First-principles data

Task: estimate the r2SCAN meta-GGA result for Ta₃Bi₇O₁₈ (C2/m, No. 12).
Answer: total magnetic moment per atom 0.00 μ_B/atom

Task: estimate the G₀W₀@r2SCAN (with r2SCAN's spin-orbit coupling added) result for ZrAg₂TeO₆ (R3̄, No. 148).
Answer: calculated minimum direct band gap (G0W0+SOC) 3.71 eV and calculated direct QP gap minus fundamental QP gap (G_0W_0, SOC included) 0.08 eV

Task: estimate the r2SCAN meta-GGA result for ZnBr₂O₄ (I4̄2d, No. 122).
Answer: volume per atom 17.0 Å³ per atom

Task: estimate the r2SCAN+rVV10 result for Cd₃BaO₄ (I4̄2m, No. 121).
Answer: enthalpy of formation -1.61 eV atom⁻¹

Task: estimate the r2SCAN+rVV10 result for diselenium dibromide (Pbcn, No. 60).
Answer: total magnetic moment per atom 0.00 μ_B/atom

Q: What does r2SCAN meta-GGA give for Cd₃Au (Pm3̄m, No. 221)?
A: The ρ(300 K) is 7.0 uOhm cm.

Task: estimate the r2SCAN meta-GGA result for TcZrSb (I4/mmm, No. 139).
Answer: volumetric mass density 8.39 g cm⁻³, formation energy with respect to competing phases -6 meV/atom, cohesive energy 5.38 eV atom⁻¹ and density of states at the Fermi energy 0.68 per eV per atom

Q: What does r2SCAN meta-GGA give for ZnTh₂Si₂ (Immm, No. 71)?
A: The volumetric mass density is 8.75 g cm⁻³, the cohesive energy is 5.13 eV atom⁻¹ and the density of states at the Fermi energy is 0.298 per eV per atom.

Task: estimate the r2SCAN meta-GGA result for ScAgTe₂ (P3m1, No. 156).
Answer: me* 0.70 m_0

Q: What does r2SCAN, averaged at 300 K give for mullite-type Al₄Bi₂O₉?
A: The avg. mh* is 1.93 m_0.

Task: estimate the GW (G₀W₀@r2SCAN) result for Na₃Ti₂Si₂O₁₂P (Cc, No. 9).
Answer: calculated energy gap 5.73 eV

Q: What does r2SCAN meta-GGA give for ReDyCaH₆ (F4̄3m, No. 216)?
A: The enthalpy of formation is -0.65 eV atom⁻¹.